amorphous Ga–Si–Te (30 at.% Ga, 11 at.% Si and 59 at.% Te) | r²SCAN+rVV10 (remark: a learned potential made the glass; its conductivities tend to be high) | Cahill-Pohl minimum thermal conductivity at 300 K: 0.30 W/(m K) | Cahill-Pohl minimum thermal conductivity at high temperature: 0.31 W/(m K) | longitudinal speed of sound: 2.64 km/s | transverse speed of sound: 1.50 km/s
amorphous Ge–Sb–Se (13 at.% Ge, 57 at.% Sb and 30 at.% Se) | r²SCAN+rVV10 (remark: a learned potential made the glass; its conductivities tend to be high) | Cahill-Pohl minimum thermal conductivity at 300 K: 0.31 W/(m K) | Cahill-Pohl minimum thermal conductivity at high temperature: 0.31 W/(m K) | longitudinal speed of sound: 2.59 km/s | transverse speed of sound: 1.43 km/s
amorphous Ge–Te–Se–S (28 at.% Ge, 22 at.% Te, 7 at.% Se and 43 at.% S) | r²SCAN+rVV10 (remark: a learned potential made the glass; its conductivities tend to be high) | Cahill-Pohl minimum thermal conductivity at 300 K: 0.29 W/(m K) | Cahill-Pohl minimum thermal conductivity at high temperature: 0.29 W/(m K) | longitudinal speed of sound: 2.40 km/s | transverse speed of sound: 1.33 km/s
amorphous HfAlSiOx (Hf:Al:Si = 50:39:11) | r²SCAN+rVV10 (remark: a learned potential made the glass) | Cahill-Pohl minimum thermal conductivity at 300 K: 0.99 W/(m K) | Cahill-Pohl minimum thermal conductivity at high temperature: 1.1 W/(m K) | longitudinal speed of sound: 5.12 km/s | transverse speed of sound: 2.71 km/s
amorphous La73Y18Ba9 oxide | r²SCAN+rVV10 (remark: a learned potential made the glass) | Cahill-Pohl minimum thermal conductivity at 300 K: 0.66 W/(m K) | Cahill-Pohl minimum thermal conductivity at high temperature: 0.70 W/(m K) | longitudinal speed of sound: 4.22 km/s | transverse speed of sound: 2.15 km/s
amorphous Zn-Sn-O (cation ratio Zn:Sn = 61:39) | r²SCAN+rVV10 (remark: a learned potential made the glass) | Cahill-Pohl minimum thermal conductivity at 300 K: 0.97 W/(m K) | Cahill-Pohl minimum thermal conductivity at high temperature: 1.1 W/(m K) | longitudinal speed of sound: 5.23 km/s | transverse speed of sound: 2.61 km/s
amorphous (Zr0.67Hf0.33)O2 | r²SCAN+rVV10 (remark: a learned potential made the glass) | Cahill-Pohl minimum thermal conductivity at 300 K: 1.0 W/(m K) | Cahill-Pohl minimum thermal conductivity at high temperature: 1.2 W/(m K) | longitudinal speed of sound: 5.48 km/s | transverse speed of sound: 2.77 km/s
amorphous In–Ag–As–Se (14 at.% In, 9 at.% Ag, 5 at.% As and 72 at.% Se) | r²SCAN+rVV10 (remark: a learned potential made the glass; its conductivities tend to be high) | Cahill-Pohl minimum thermal conductivity at 300 K: 0.31 W/(m K) | Cahill-Pohl minimum thermal conductivity at high temperature: 0.32 W/(m K) | longitudinal speed of sound: 2.55 km/s | transverse speed of sound: 1.32 km/s
amorphous SiBN (atomic ratio Si:B:N = 29:35:36, ρ = 2.561 g/cm³) | r²SCAN+rVV10 (remark: a learned potential made the glass) | Cahill-Pohl minimum thermal conductivity at 300 K: 1.5 W/(m K) | Cahill-Pohl minimum thermal conductivity at high temperature: 2.2 W/(m K) | longitudinal speed of sound: 9.37 km/s | transverse speed of sound: 5.26 km/s
amorphous HfAlZrOx (Hf:Al:Zr = 67:27:6) | r²SCAN+rVV10 (remark: a learned potential made the glass) | Cahill-Pohl minimum thermal conductivity at 300 K: 1.0 W/(m K) | Cahill-Pohl minimum thermal conductivity at high temperature: 1.1 W/(m K) | longitudinal speed of sound: 5.14 km/s | transverse speed of sound: 2.68 km/s
amorphous Si56C31H7O6 at 2.171 g/cm³ | r²SCAN+rVV10 (remark: a learned potential made the glass) | Cahill-Pohl minimum thermal conductivity at 300 K: 1.2 W/(m K) | Cahill-Pohl minimum thermal conductivity at high temperature: 1.5 W/(m K) | longitudinal speed of sound: 7.60 km/s | transverse speed of sound: 4.78 km/s
amorphous Ge–Se–S (31 at.% Ge, 57 at.% Se and 12 at.% S) | r²SCAN+rVV10 (remark: a learned potential made the glass; its conductivities tend to be high) | Cahill-Pohl minimum thermal conductivity at 300 K: 0.27 W/(m K) | Cahill-Pohl minimum thermal conductivity at high temperature: 0.28 W/(m K) | longitudinal speed of sound: 2.31 km/s | transverse speed of sound: 1.27 km/s